1. Ba3Sn5 [Cmcm], r2SCAN structure, axes b < a < c: DFT (r2SCAN) a-axis ρ₀λ figure of merit in the constant-mean-free-path approximation 49.9 ×10⁻¹⁶ Ω m², (ρ₀λ)_b, constant mean free path 38.4 ×10⁻¹⁶ Ω m², c-axis ρ₀λ figure of merit in the constant-mean-free-path approximation 35.6 ×10⁻¹⁶ Ω m², ρλ (constant λ, from direction-averaged σ) 40.4 ×10⁻¹⁶ Ω m²
2. β1-PdZn, r2SCAN structure: LAK a-axis ρ₀λ figure of merit in the constant-mean-free-path approximation 14.4 ×10⁻¹⁶ Ω m², c-axis ρ₀λ figure of merit in the constant-mean-free-path approximation 7.35 ×10⁻¹⁶ Ω m², ρλ (constant λ, from direction-averaged σ) 10.9 ×10⁻¹⁶ Ω m²
3. Li5In4 [P-3m1], r2SCAN structure: DFT-PBEsol a-axis ρ₀λ figure of merit in the constant-mean-free-path approximation 23.4 ×10⁻¹⁶ Ω m², c-axis ρ₀λ figure of merit in the constant-mean-free-path approximation 24.1 ×10⁻¹⁶ Ω m², ρλ (constant λ, from direction-averaged σ) 23.6 ×10⁻¹⁶ Ω m²
4. A15 Mo3Al, r2SCAN structure: DFT (r2SCAN) ρ₀ × λ, isotropic constant electron mean free path 14.4 ×10⁻¹⁶ Ω m²
5. B20 PdGa, r2SCAN structure: hybrid DFT (HSE06) ρ₀ × λ, isotropic constant electron mean free path 15.9 ×10⁻¹⁶ Ω m²
6. Cu2HfIn [Fm-3m]: RPBE (remark: not checked against measurements) ρ₀ × λ, isotropic constant electron mean free path 12.8 ×10⁻¹⁶ Ω m²
7. SrHg2 [Imma], r2SCAN structure, axes a < b < c: LAK a-axis ρ₀λ figure of merit in the constant-mean-free-path approximation 18.4 ×10⁻¹⁶ Ω m², (ρ₀λ)_b, constant mean free path 17.8 ×10⁻¹⁶ Ω m², c-axis ρ₀λ figure of merit in the constant-mean-free-path approximation 19.6 ×10⁻¹⁶ Ω m², ρλ (constant λ, from direction-averaged σ) 18.6 ×10⁻¹⁶ Ω m²
8. NaTl [Fd-3m], r2SCAN structure: DFT-PBEsol (remark: the lattice has imaginary phonons at 295 K in one or more functionals) ρ₀ × λ, isotropic constant electron mean free path 22.6 ×10⁻¹⁶ Ω m²
9. Zr2Ga3 [Fdd2], r2SCAN structure, axes c < a < b: r²SCAN + spin-orbit coupling a-axis ρ₀λ figure of merit in the constant-mean-free-path approximation 22.9 ×10⁻¹⁶ Ω m², (ρ₀λ)_b, constant mean free path 26.8 ×10⁻¹⁶ Ω m², c-axis ρ₀λ figure of merit in the constant-mean-free-path approximation 13.7 ×10⁻¹⁶ Ω m², ρλ (constant λ, from direction-averaged σ) 19.5 ×10⁻¹⁶ Ω m²
10. LiSr2Ge3 [Pnnm], r2SCAN structure, axes c < a < b: DFT-PBEsol a-axis ρ₀λ figure of merit in the constant-mean-free-path approximation 79.8 ×10⁻¹⁶ Ω m², (ρ₀λ)_b, constant mean free path 970 ×10⁻¹⁶ Ω m², c-axis ρ₀λ figure of merit in the constant-mean-free-path approximation 20.1 ×10⁻¹⁶ Ω m², ρλ (constant λ, from direction-averaged σ) 47.4 ×10⁻¹⁶ Ω m²
11. Hf2In5 [P4/mbm], r2SCAN structure: DFT (r2SCAN) a-axis ρ₀λ figure of merit in the constant-mean-free-path approximation 45.7 ×10⁻¹⁶ Ω m², c-axis ρ₀λ figure of merit in the constant-mean-free-path approximation 10.5 ×10⁻¹⁶ Ω m², ρλ (constant λ, from direction-averaged σ) 21.5 ×10⁻¹⁶ Ω m²
12. Ni2Ga3 [P-3m1], r2SCAN structure: DFT-PBEsol a-axis ρ₀λ figure of merit in the constant-mean-free-path approximation 11.3 ×10⁻¹⁶ Ω m², c-axis ρ₀λ figure of merit in the constant-mean-free-path approximation 17.8 ×10⁻¹⁶ Ω m², ρλ (constant λ, from direction-averaged σ) 12.9 ×10⁻¹⁶ Ω m²
13. CaPb [P4/mmm], r2SCAN structure: DFT (r2SCAN) (remark: the lattice has imaginary phonons at 295 K in one or more functionals) a-axis ρ₀λ figure of merit in the constant-mean-free-path approximation 11.2 ×10⁻¹⁶ Ω m², c-axis ρ₀λ figure of merit in the constant-mean-free-path approximation 39.3 ×10⁻¹⁶ Ω m², ρλ (constant λ, from direction-averaged σ) 14.7 ×10⁻¹⁶ Ω m²
14. cubic Laves phase TaBe2, r2SCAN structure: DFT-PBEsol ρ₀ × λ, isotropic constant electron mean free path 15.9 ×10⁻¹⁶ Ω m²
15. L12 NbRu3 [Pm-3m], r2SCAN structure: DFT (r2SCAN) ρ₀ × λ, isotropic constant electron mean free path 4.87 ×10⁻¹⁶ Ω m²
16. YPdGa [Pnma], r2SCAN structure, axes b < a < c: DFT (r2SCAN) a-axis ρ₀λ figure of merit in the constant-mean-free-path approximation 13.2 ×10⁻¹⁶ Ω m², (ρ₀λ)_b, constant mean free path 13.6 ×10⁻¹⁶ Ω m², c-axis ρ₀λ figure of merit in the constant-mean-free-path approximation 24.6 ×10⁻¹⁶ Ω m², ρλ (constant λ, from direction-averaged σ) 15.8 ×10⁻¹⁶ Ω m²
17. Nb4CuSi [P4/mcc], r2SCAN structure: DFT-PBEsol a-axis ρ₀λ figure of merit in the constant-mean-free-path approximation 18.9 ×10⁻¹⁶ Ω m², c-axis ρ₀λ figure of merit in the constant-mean-free-path approximation 9.41 ×10⁻¹⁶ Ω m², ρλ (constant λ, from direction-averaged σ) 14.1 ×10⁻¹⁶ Ω m²
18. Lu8Te [P-62m], r2SCAN structure: LAK a-axis ρ₀λ figure of merit in the constant-mean-free-path approximation 49.8 ×10⁻¹⁶ Ω m², c-axis ρ₀λ figure of merit in the constant-mean-free-path approximation 10.6 ×10⁻¹⁶ Ω m², ρλ (constant λ, from direction-averaged σ) 22.4 ×10⁻¹⁶ Ω m²
19. beta-LiAl [Fd-3m]: hybrid DFT (HSE06) (remark: not checked against measurements) ρ₀ × λ, isotropic constant electron mean free path 51.7 ×10⁻¹⁶ Ω m²
20. PtPb [P63/mmc], r2SCAN structure: LAK a-axis ρ₀λ figure of merit in the constant-mean-free-path approximation 8.84 ×10⁻¹⁶ Ω m², c-axis ρ₀λ figure of merit in the constant-mean-free-path approximation 15.3 ×10⁻¹⁶ Ω m², ρλ (constant λ, from direction-averaged σ) 10.3 ×10⁻¹⁶ Ω m²
21. CaPdCd [Pnma], r2SCAN structure, axes b < a < c: hybrid DFT (HSE06) a-axis ρ₀λ figure of merit in the constant-mean-free-path approximation 16.4 ×10⁻¹⁶ Ω m², (ρ₀λ)_b, constant mean free path 13.8 ×10⁻¹⁶ Ω m², c-axis ρ₀λ figure of merit in the constant-mean-free-path approximation 15.0 ×10⁻¹⁶ Ω m², ρλ (constant λ, from direction-averaged σ) 15.0 ×10⁻¹⁶ Ω m²
22. Nb2C [P-3m1], r2SCAN structure: LAK (remark: the lattice has imaginary phonons at 295 K in one or more functionals) a-axis ρ₀λ figure of merit in the constant-mean-free-path approximation 25.4 ×10⁻¹⁶ Ω m², c-axis ρ₀λ figure of merit in the constant-mean-free-path approximation 21.8 ×10⁻¹⁶ Ω m², ρλ (constant λ, from direction-averaged σ) 24.0 ×10⁻¹⁶ Ω m²
23. LuPt2B [P6222], r2SCAN structure: DFT (r2SCAN) a-axis ρ₀λ figure of merit in the constant-mean-free-path approximation 63.8 ×10⁻¹⁶ Ω m², c-axis ρ₀λ figure of merit in the constant-mean-free-path approximation 52.8 ×10⁻¹⁶ Ω m², ρλ (constant λ, from direction-averaged σ) 59.7 ×10⁻¹⁶ Ω m²
24. ZrPtAl [P-62m], r2SCAN structure: hybrid DFT (HSE06) a-axis ρ₀λ figure of merit in the constant-mean-free-path approximation 33.2 ×10⁻¹⁶ Ω m², c-axis ρ₀λ figure of merit in the constant-mean-free-path approximation 8.95 ×10⁻¹⁶ Ω m², ρλ (constant λ, from direction-averaged σ) 17.5 ×10⁻¹⁶ Ω m²
25. LaIrAs [I4_1md], r2SCAN structure: DFT-PBEsol a-axis ρ₀λ figure of merit in the constant-mean-free-path approximation 19.7 ×10⁻¹⁶ Ω m², c-axis ρ₀λ figure of merit in the constant-mean-free-path approximation 27.0 ×10⁻¹⁶ Ω m², ρλ (constant λ, from direction-averaged σ) 21.6 ×10⁻¹⁶ Ω m²
26. Mg [I4/mmm], r2SCAN structure: DFT-PBEsol (remark: in the main functional it relaxed into a higher symmetry; the lattice has imaginary phonons at 295 K in one or more functionals) a-axis ρ₀λ figure of merit in the constant-mean-free-path approximation 7.64 ×10⁻¹⁶ Ω m², c-axis ρ₀λ figure of merit in the constant-mean-free-path approximation 7.66 ×10⁻¹⁶ Ω m², ρλ (constant λ, from direction-averaged σ) 7.65 ×10⁻¹⁶ Ω m²
27. Y2CoGa8 [P4/mmm], r2SCAN structure: DFT (r2SCAN) a-axis ρ₀λ figure of merit in the constant-mean-free-path approximation 11.3 ×10⁻¹⁶ Ω m², c-axis ρ₀λ figure of merit in the constant-mean-free-path approximation 31.6 ×10⁻¹⁶ Ω m², ρλ (constant λ, from direction-averaged σ) 14.4 ×10⁻¹⁶ Ω m²
28. Ru2Si [Pnma], r2SCAN structure, axes b < a < c: hybrid DFT (HSE06) a-axis ρ₀λ figure of merit in the constant-mean-free-path approximation 18.9 ×10⁻¹⁶ Ω m², (ρ₀λ)_b, constant mean free path 8.70 ×10⁻¹⁶ Ω m², c-axis ρ₀λ figure of merit in the constant-mean-free-path approximation 14.9 ×10⁻¹⁶ Ω m², ρλ (constant λ, from direction-averaged σ) 12.8 ×10⁻¹⁶ Ω m²
29. Au3Cd5 [I4/mcm], r2SCAN structure: LAK a-axis ρ₀λ figure of merit in the constant-mean-free-path approximation 23.5 ×10⁻¹⁶ Ω m², c-axis ρ₀λ figure of merit in the constant-mean-free-path approximation 21.1 ×10⁻¹⁶ Ω m², ρλ (constant λ, from direction-averaged σ) 22.7 ×10⁻¹⁶ Ω m²
30. LaPt4In [F-43m], r2SCAN structure: LAK ρ₀ × λ, isotropic constant electron mean free path 20.7 ×10⁻¹⁶ Ω m²
31. Nb5B6 [Cmmm], r2SCAN structure, axes a < c < b: r²SCAN + spin-orbit coupling a-axis ρ₀λ figure of merit in the constant-mean-free-path approximation 11.7 ×10⁻¹⁶ Ω m², (ρ₀λ)_b, constant mean free path 12.6 ×10⁻¹⁶ Ω m², c-axis ρ₀λ figure of merit in the constant-mean-free-path approximation 14.0 ×10⁻¹⁶ Ω m², ρλ (constant λ, from direction-averaged σ) 12.7 ×10⁻¹⁶ Ω m²
32. Hf3Ge2 [P4/mbm], r2SCAN structure: DFT-PBEsol a-axis ρ₀λ figure of merit in the constant-mean-free-path approximation 17.1 ×10⁻¹⁶ Ω m², c-axis ρ₀λ figure of merit in the constant-mean-free-path approximation 12.1 ×10⁻¹⁶ Ω m², ρλ (constant λ, from direction-averaged σ) 15.0 ×10⁻¹⁶ Ω m²